Formula  System  Functional  Remark  Ti 2p3/2 core-level shift with respect to the substrate line [eV]
clean C54-TiSi2(001)  surface Ti atom (bonded to 7 Si, and to O and N of the adsorbate; 0.1 Å above the adsorbate-free surface's top heavy atom) beside intact adsorbed N2O, areal coverage of 0.64 per square nanometer  PBEsol ΔSCF on r2SCAN+rVV10 geometries  its lab check passed, but had no case like this; the thin slab distorts; the surface is metastable, as it has a lower form; at best metastable, as a reacted form is lower  0.72
(111) surface of TiN with a full oxygen overlayer where the next nitrogen layer would lie and hydrogen on every third oxygen atom  surface Ti atom (bonded to 3 O, and to 2 F and N of the adsorbate; 0.9 Å above the adsorbate-free surface's top heavy atom) beside reacted NF3 (split into F2N (on Ti) and F (on Ti)), areal coverage of 1.08 per square nanometer  RPBE ΔSCF on r2SCAN+rVV10 geometries  its lab check passed, but had no case like this; an idealized termination; other products may be lower  1.30